Computed values

GaSnO2 (space group R-3m) | r²SCAN | density 6.90 g/cm³ | energy above competing phases 131 meV/atom | cohesive energy 4.47 eV/atom | states at Fermi level 0.10 per eV per atom
strontium palladium oxide (Sr₄PdO₅) (space group No. 87) | r2SCAN+rVV10 | density 5.68 g/cm³ | energy above competing phases 173 meV/atom | cohesive energy 5.09 eV/atom
hafnium tungsten oxide (Hf₅W₃O₁₉) (space group No. 2) | r²SCAN | density 8.94 g/cm³ | energy above competing phases 33 meV/atom | cohesive energy 7.17 eV/atom
SiTeS (space group No. 14) | r2SCAN+rVV10 | density 3.57 g/cm³ | energy above competing phases 28 meV/atom | cohesive energy 3.86 eV/atom
ordered Sr₀.₂₅Ca₀.₇₅Mn₂O₄ (space group No. 6) | r2SCAN+U | density 4.79 g/cm³ | energy above competing phases 6 meV/atom
barium zinc selenide (Ba₂ZnSe₃) (space group No. 62) | r2SCAN+rVV10 | density 5.42 g/cm³ | energy above competing phases -17 meV/atom | cohesive energy 4.26 eV/atom
K2HgSiTe4 (space group I-42m) | r2SCAN+rVV10 | density 5.22 g/cm³ | energy above competing phases -21 meV/atom | cohesive energy 2.83 eV/atom
calcium yttrium sulfide (Ca₃YS₄) (space group No. 47) | r²SCAN | density 3.14 g/cm³ | energy above competing phases 17 meV/atom | cohesive energy 5.16 eV/atom | states at Fermi level 0.24 per eV per atom
Nb-Mo compound NbMo₇ (space group No. 123) | r²SCAN | density 9.98 g/cm³ | energy above competing phases -1 meV/atom | cohesive energy 5.76 eV/atom | states at Fermi level 0.44 per eV per atom
Sc₃CO₂ (space group No. 15) | r²SCAN | density 4.28 g/cm³ | energy above competing phases -32 meV/atom | cohesive energy 6.79 eV/atom | states at Fermi level 0.22 per eV per atom
Au₂SiSe₃ (space group No. 9) | GGA-PBEsol | density 7.93 g/cm³ | energy above competing phases 89 meV/atom
BaLa2O2 (space group I4/mmm) | r2SCAN+rVV10 | density 4.45 g/cm³ | energy above competing phases 66 meV/atom | cohesive energy 5.71 eV/atom | states at Fermi level 0.51 per eV per atom
Ag3Zn2Al (space group P21/m) | r²SCAN | density 8.44 g/cm³ | cohesive energy 2.56 eV/atom | states at Fermi level 0.248 per eV per atom
RaCN₂ (space group No. 140) | r2SCAN+rVV10 | density 6.37 g/cm³ | cohesive energy 5.66 eV/atom
Sr3Mg4Sn4 (space group Immm) | r²SCAN | density 4.44 g/cm³ | energy above competing phases -7 meV/atom | cohesive energy 2.90 eV/atom | states at Fermi level 0.13 per eV per atom
chromium tin oxide (Cr₂SnO₆) (space group No. 136) | r²SCAN | density 5.71 g/cm³ | energy above competing phases 74 meV/atom | cohesive energy 5.04 eV/atom | states at Fermi level 0.10 per eV per atom
Na₂Li₂Sr₂CaSi₂N₆ (space group No. 8) | r²SCAN | density 3.46 g/cm³ | energy above competing phases 78 meV/atom | cohesive energy 4.19 eV/atom
strontium scandium oxide (Sr₃Sc₂O₆) (space group No. 139) | r²SCAN | density 4.51 g/cm³ | energy above competing phases 35 meV/atom | cohesive energy 6.14 eV/atom
Mn₄Fe₈Ru₂Si₄Bi₅ (space group No. 65) | r²SCAN | density 8.92 g/cm³ | energy above competing phases 282 meV/atom | cohesive energy 4.00 eV/atom | states at Fermi level 0.41 per eV per atom
calcium palladium selenide (CaPd₃Se₄) (space group No. 223) | r²SCAN | density 6.56 g/cm³ | energy above competing phases 63 meV/atom | cohesive energy 3.87 eV/atom | states at Fermi level 0.06 per eV per atom
Fe2P-type Pt₂Ge (space group No. 189), NM calculation | r²SCAN | density 16.54 g/cm³ | states at Fermi level 0.191 per eV per atom
KCu7S4 (space group P1) | r²SCAN | density 5.21 g/cm³ | energy above competing phases 27 meV/atom | cohesive energy 3.71 eV/atom
Sr3Pt2 (space group R-3) | r²SCAN | density 7.29 g/cm³ | energy above competing phases -13 meV/atom | cohesive energy 4.16 eV/atom | states at Fermi level 0.39 per eV per atom
LiB₂₄N₂₄ (space group No. 162) | r2SCAN+D4 | density 2.34 g/cm³ | energy above competing phases 30 meV/atom